Calculated properties

rhombohedral CdRb4Br6 (R-3c), (10-11)-oriented surface, Br-terminated, with a half-occupied layer of Rb and Rb beneath; r2SCAN+rVV10; average surface energy of the two slab faces: 0.33 J m⁻²; filled surface-state position with respect to the VB maximum: 0.12 eV; half the trace of the mean surface stress tensor (tensile positive): 0.0 N/m
orthorhombic Al6Fe (Cmcm), isolated Cu solute atom; r2SCAN (remark: it replaces Al); enthalpy of dissolution per solute atom at saturation: 0.16 eV; solute misfit volume: -3.8 Å³ per solute atom
zinc blende CdTe, missing Cd atom neighboring I on the Te site; HSE06; total magnetization for charge state q = +1: 0 μ_B; total magnetization for charge state q = -1: 0 μ_B
Ga0.208Al1.792O3 (R-3c), random alloy; r2SCAN; mean first-shell distance R for Ga–O pairs: 1.97 Å; mean first-shell distance R for Al–O pairs: 1.92 Å
tetragonal AlHg2AgS4 (I-42m), (001)-oriented surface, terminated by a half-occupied layer of Hg, with 2 S beneath; r2SCAN; specific surface energy: 0.2 J m⁻²
orthorhombic W2Bi2O9 (Pbcn), (010)-oriented surface, terminated by 2 O, with 4 O beneath; r2SCAN; theoretical electronic band gap of the surface: 2.82 eV
Be2(BO3)F (R-3c), (10-14) surface, ending in O over Be, from the bulk band edges; HSE06; EA: 1.3 eV
V0.75Sc0.25Ni2Sn (Fm-3m), substitutionally disordered alloy; r2SCAN; volume: 14 A^3/atom
Be2GeSiAs4 (I-4), As vacancy; r2SCAN with HSE06 band edges; ZPL for capture of a valence-band hole (initial charge state -1): 0.89 eV; E_rel (h⁺ capture at q = -1): 0.18 eV; average vibrational quantum for hole capture by a center of charge -1: 29 meV; lower limit on the Huang–Rhys factor for hole capture by a center of charge -1: 6.2; classical activation barrier to radiationless hole capture at a centre of charge -1: 0.70 eV; PL peak position for radiative hole capture by the -1 charge state: 0.71 eV
MgGa2S4 (R-3m); r2SCAN+rVV10; monolayer strain on release from the crystal: 0.0 %; interlayer distance in the bulk crystal: 12.22 Å; shortest interlayer contact: 3.82 Å
RbMnCl3 (Pm-3m), (210) surface, ending in half a plane of RbCl over MnCl2, from the bulk band edges; HSE06; IP: 7.7 eV
AlB2-type ScB2, isolated Te solute atom; r2SCAN (remark: it replaces B; with a chemical potential of -1.35 eV for the replaced atom); enthalpy of solution from the pure element: 3.53 eV
CuZn2InSe4 (I-42m), Se vacancy; r2SCAN with HSE06 band edges (remark: further charges may be stable); transition level (+2/0) above E_v: 0.48 eV; transition level (+2/0) below E_c: 0.95 eV
hexagonal close-packed Re, (10-11)-oriented surface, Re-terminated, with Re beneath; r2SCAN; isotropic surface stress f (tensile positive): 6.1 N/m
Sc0.267Pb0.733Se (Fm-3m), substitutionally disordered alloy; r2SCAN+rVV10 (remark: The cell didn't keep the structure that is given, since its atoms moved up to 1.1 Å from their sites and it was strained by 9%, so its values are those of a distorted form); volume: 28 A^3/atom
BiIn2S4 (P4/nnc), (100) surface, ending in 2 S over BiIn2; r2SCAN+rVV10; specific surface energy: 0.4 J m⁻²
monoclinic Mg3Se2S (Cc), F on the S site, in the growth limit that most favours this defect; r2SCAN+rVV10 with HSE06 band edges; formation energy at the VBM for charge state +1: -1.13 eV; formation energy at the VBM for charge state 0: 1.93 eV; formation energy at the VBM for charge state -1: 5.44 eV
tetragonal TiZr3Pb4O12 (I4mm), (100)-oriented surface, terminated by a half-occupied layer of Pb4O4, with Zr3TiO8 beneath, from the bulk band edges; HSE06; EA: 2.8 eV
NiSb3(PO4)6 (R3), (0001) surface, ending in Ni over 3 O, from the bulk band edges; r2SCAN+U; IP: 8.2 eV
monoclinic HoKRb2F6 (P2_1/c), neutral missing Rb atom, Rb-rich growth conditions; r2SCAN; formation energy without structural relaxation: 7.57 eV
Ca3SiO (Pnma), V on Ca's site, site 4c at -0.0 0.25 0.04; r2SCAN with HSE06 band edges; number of unpaired electrons in the 0 charge state: 3
hexagonal CuGdO2 (P6_3/mmc), (10-12)-oriented surface, terminated by a half-occupied layer of O, with a half-occupied layer of O and CuO beneath; r2SCAN; local magnetic moment of the topmost Gd atoms: 6.79 μ_B
orthorhombic WOF3 (P2_12_12_1), (001)-oriented surface, terminated by a half-occupied layer of F, with W, OF, OF, W, 4 F and W beneath, from the bulk band edges; r2SCAN+U; EA: 6.4 eV
cubic NbGaBa2O6 (Fm-3m), O self-interstitial; r2SCAN with HSE06 band edges (remark: further charges may be stable); free-to-bound emission linewidth at 300 K (hole capture in charge state -2): 0.68 eV